DFT results

We ran r²SCAN-L on tetragonal CsLi₂Br₃ (P4̄m2, no. 115) (remark: doubtful) and found that its directionally averaged hole effective mass (harmonic mean) is 1.839 m₀.

We ran rev-vdW-DF2 on monoclinic Ag₂N₂C₂SO (Pm, no. 6) and found that its me* is 0.76 m₀.